Simulation summary

Ag2SnTe2Se (100) (space group Cmc2_1) by r²SCAN+rVV10 => E_vac − E_VBM 5.06 eV
β-GaTe (0001) by r2SCAN => E_vac − E_VBM 5.15 eV; vs measured: GaTe (C2/m): ionisation energy = 4.95 eV
SrLaCuTiO6 (space group P2/c), (001) surface by r2SCAN => E_vac − E_VBM 5.61 eV
HfGeO4 (001) (space group I4_1/a) by r2SCAN => E_vac − E_VBM 7.88 eV
Cd2GeTe4 (100) (space group I-4) by r²SCAN+rVV10 => E_vac − E_VBM 5.01 eV
CuSc5O8 (space group F-43m), (100) surface by r2SCAN => E_vac − E_VBM 3.46 eV
KAlOS (010) (space group Cmce) by r2SCAN => E_vac − E_VBM 4.11 eV
Cd2SiAs2Br2 (102) (space group I-42d) by r²SCAN+rVV10 => E_vac − E_VBM 4.71 eV
SrHfN2 (001) (space group P4/nmm) by r2SCAN => E_vac − E_VBM 2.62 eV
Sc2P3N7 (101) (space group P-42_1m) by r2SCAN => E_vac − E_VBM 5.54 eV
CdIn3GeN5 (10-2) (space group P2_1) by r2SCAN => E_vac − E_VBM 5.19 eV
kusachiite (Bi2CuO4), (001) surface by r2SCAN => E_vac − E_VBM 4.91 eV
IrPS (100) (space group P2_13) by r²SCAN+rVV10 => E_vac − E_VBM 5.28 eV
Na2CaGeO4 (010) (space group Pmn2_1) by r2SCAN => E_vac − E_VBM 4.92 eV
GeSi2O6 (101) (space group C2/c) by r2SCAN => E_vac − E_VBM 8.38 eV
KSH (100) (space group P2_1/m) by r2SCAN => E_vac − E_VBM 4.79 eV
BaSrNiWO6 (110) (space group F-43m) by r2SCAN => E_vac − E_VBM 5.64 eV
alpha-VO(SO4) (space group P4/n), (001) surface by r²SCAN+U => E_vac − E_VBM 6.77 eV
LaBiO3 (100) (space group Pnma) by r2SCAN => E_vac − E_VBM 4.03 eV
hexagonal La2O3 (space group P-3m1), (01-11) surface by r²SCAN+rVV10 => E_vac − E_VBM 5.05 eV
Y8MgCd3Se16 (110) (space group P-4m2) by r²SCAN+rVV10 => E_vac − E_VBM 5.83 eV
pyrochlore Sc2Si2O7 (space group Fd-3m), (110) surface by r2SCAN => E_vac − E_VBM 6.39 eV
corundum-type Mg4Ta2O9 (0001) by r2SCAN => E_vac − E_VBM 5.66 eV
Ba3SrTe2Se2 (01-18) (space group R-3m) by r²SCAN+rVV10 => E_vac − E_VBM 4.34 eV
Ca3O(CO4) (space group I4/mcm), (112) surface by r2SCAN => E_vac − E_VBM 5.31 eV
Na2Li2ZnTeO6 (001) (space group Fddd) by r2SCAN => E_vac − E_VBM 4.39 eV
SC16 GaAs (space group Pa-3), (100) surface by r2SCAN => E_vac − E_VBM 4.97 eV; vs measured: GaAs (F-43m): ionisation energy = 5.23 eV ((100) face, c(4x4) reconstructed surface, UPS)
Be5Ge2Si3N10 (001) (space group P2_1) by r2SCAN => E_vac − E_VBM 6.55 eV
HgCd2F6 (101) (space group Immm) by r²SCAN+rVV10 => E_vac − E_VBM 8.27 eV
DyScS3 (121) (space group Pnma) by r²SCAN+rVV10 (remark: 4f levels left out) => E_vac − E_VBM 6.20 eV
YScS3 (space group Fddd), (100) surface by r2SCAN => E_vac − E_VBM 5.49 eV
Ba2NdFeO6 (110) (space group Fm-3m) by r²SCAN+U (remark: 4f levels left out) => E_vac − E_VBM 5.08 eV